DFT results

Calculations on the gas-phase dissociation Mo(PhEt)(CO)2⁺ → Mo(PhEt)(CO)⁺ + CO (PhEt: ethylbenzene) with ωB97M-V//ωB97X-D3(BJ) (remark: not checked against measurements; far from the other functionals) yield a 0 K dissociation energy of 1.53 eV.
With r2SCAN+rVV10//rev-vdW-DF2, we obtain for SiH$_3$SiH$_2$SiH$_2$ on the Si-terminated (021) facet of TiSi$_2$ in the C49 structure (axis convention a < c < b) (remark: the same calculation in rev-vdW-DF2 missed its lab check) an E$_{form}$ using SiH$_4$ gas and H$_2$ gas as references of -1.23 eV.
With DFT-HSE06, we obtain for a complex of O-site N and Si-site P in low quartz (silicon dioxide) (+1 charge state, S = 1/2, symmetry close to C1) a total spin population on the N atoms of 0.85 electrons, a total spin population on the O atoms of 0.14 electrons, a total spin population on the P atoms of 0.01 electrons and a total spin population on the Si atoms of 0.00 electrons.
With r2SCAN with spin–orbit coupling, we obtain for LiPt$_3$B in P$\bar{6}$2m, #189 (relaxed using the r2SCAN functional) a G/A (ballistic) across (0001) of 0.885 ×10¹⁵ S/m², a G/A (ballistic) across (10$\bar{1}$0) of 0.313 ×10¹⁵ S/m², a G/A (ballistic) across (11$\bar{2}$0) of 0.304 ×10¹⁵ S/m² and a G/A (ballistic) across (10$\bar{1}$1) of 0.837 ×10¹⁵ S/m².